When a film with its surfaces parallel to the (010) planes of La3In2 (with a thickness of about 7 Å) is calculated with v2-sregTM, the electronic DOS in a window of about ±0.2 eV centered on the Fermi energy is 1.202 states/eV per atom. When a neutral Ca vacancy (20-fold site) in Ca3Pt7Al2 [C2/m] (36-atom cell) is calculated with BLYP, the electronic DOS in a window of about ±0.4 eV centered on the Fermi energy is 0.433 states/eV per atom. When the (101) surface of Hf5Fe4Ga [P4/mmm] (9.2 Å film) is calculated with r2SCAN meta-GGA, the electronic DOS in a window of about ±0.2 eV centered on the Fermi energy is 0.560 states/eV per atom, the electron spin polarization in an energy window around EF is 1.65 % and the max. atomic spin moment ms is 2.982 Bohr magnetons. We ran DFT (PBEsol) on the tetragonal HfAg4Zn5 (110) surface [P4/mmm] (4.3 Å thick film) and found that its vacuum work function is 4.31 eV. When orthorhombic La2Ni3RhGe4 [C222] is calculated with HSEsol, the electronic DOS in a window of about ±0.4 eV centered on the Fermi energy is 0.453 states/eV per atom. When Au_Ag (next to 5 Ag and 7 Pt) in monoclinic Pt7Ag5 [P2/m] (substituted fraction x = 1/10) is calculated with SOGGA (remark: doubtful: it includes the strain energy of another functional's geometry), the substitution energy is -0.08 eV. We ran DFT (PBEsol) on neutral V_Se (next to 1 Hg and 3 Zn) in orthorhombic HgZnSe2 [Pmn21] (32-atom simulation cell) and found that its theoretical largest energy gap near the Fermi level is 0.466 eV and its theoretical HOMO-LUMO energy gap ΔEHL is 0.466 eV. We ran DFT (PBEsol) on neutral Al_Zr (site 3 of 3) in trigonal Zr3Ta3Al2C4 [P3m1] (36-atom supercell, referenced to the pure elements) and found that its E_form is 3.46 eV. When monoclinic ZrNbSe4 [P2/m] is calculated with DFT-LDA (remark: doubtful: it includes the strain energy of another functional's geometry), the ΔEf is -1.07 eV per atom. We ran HSE06 hybrid DFT on the tetragonal Ca4AlSn3 (101) surface [I4/mcm] (10.6 Å thick film) (remark: doubtful: it includes the strain energy of another functional's geometry) and found that its E_surf is 0.79 J/m^2. We ran r2SCAN+SOC on the orthorhombic SrLaCo (001) surface [Cmcm] (3.9 Å thick film) (remark: doubtful: it includes the strain energy of another functional's geometry) and found that its E_surf is 0.57 J/m^2. We ran DFT (PBEsol) on trigonal Ti2N [P-31m] and found that its electronic DOS in a window of about ±0.2 eV centered on the Fermi energy is 0.832 states/eV per atom, its Voigt–Reuss–Hill shear modulus is 105.7 GPa, its aggregate Young's modulus Y (VRH) is 272.4 GPa, its elastic constant C11 is 379.5 GPa, its elastic constant C12 is 136.9 GPa and its elastic constant C13 is 132.1 GPa. We ran HSE12s on the orthorhombic Y3C (010) surface [Immm] (7.4 Å thick film) (remark: doubtful: it includes the strain energy of another functional's geometry) and found that its E_surf is 0.83 J/m^2. When neutral V_Ta in orthorhombic TiTaCo2Al4 [Pmm2] (32-atom simulation cell) is calculated with r2SCAN meta-GGA, the electronic DOS in a window of about ±0.4 eV centered on the Fermi energy is 0.486 states/eV per atom. When neutral V_Ta (next to 2 Al and 12 Ta) in tetragonal Ta8Al [I4/mmm] (aluminum-rich, 27 atoms/cell) is calculated with r2SCAN meta-GGA, the E_form is 2.80 eV. We ran r2SCAN meta-GGA on Te_Se (site 1 of 3) in monoclinic La6BiSe5 [C2/m] (substituted fraction x = 1/15) and found that its cell parameter a is 7.627 Å, its b is 13.20 Å, its lattice parameter c is 7.644 Å, its mean dopant-site bond length (CN = 6) is 3.184 Å and its ΔV_atom/V_atom is 1.138 %. When Br substituting for S (site 6 of 7) in Ag4CdGe2S7 [Cc] (1 in 14) is calculated with r2SCAN+rVV10, the total magnetic moment per cell is 1 Bohr magnetons and the max. atomic spin moment ms is 0.207 Bohr magnetons. We ran r2SCAN+rVV10 on the orthorhombic Co2Pt6Ni (010) surface [Fmmm] (5.6 Å thick film) (remark: doubtful: it includes the strain energy of another functional's geometry) and found that its E_surf is 2.07 J/m^2. We ran r2SCAN meta-GGA on tetragonal Au2CuIn [I4/mmm] and found that its mean atomic volume is 17.0 Å3/atom. We ran DFT (PBEsol) on tetragonal Ba8SrCa3N4Bi4 [I4/mmm] and found that its mixing energy relative to Ba2SrNBi and Ba2CaNBi in the P4/mmm structure is 0.612 meV atom⁻¹. We ran r2SCAN meta-GGA on Al_Zn (site 1 of 3) in monoclinic Mg2Zn5O7 [C2/m] (substituted fraction x = 1/15) and found that its cell parameter a is 10.00 Å, its b is 3.018 Å, its lattice parameter c is 8.998 Å, its mean dopant-site bond length (CN = 6) is 1.965 Å and its ΔV_atom/V_atom is 0.583 %. We ran optB88-vdW on monoclinic Sn2PtS6 [C2/m] and found that its directionally averaged hole effective mass (harmonic mean) is 0.644 m₀. We ran r2SCAN meta-GGA on monoclinic Ta2Ru3Rh3 [Pm] and found that its density ρ is 13.96 g/cc, its average nearest-neighbor distance ⟨dNN⟩ is 2.696 Å, its cell parameter a is 5.498 Å, its b is 4.386 Å, its lattice parameter c is 5.526 Å and its conventional-cell β is 119.6 °. When the (010) surface of SrZn2Al5 [Immm] (18.3 Å film) is calculated with r2SCAN meta-GGA, the vacuum work function is 4.04 eV.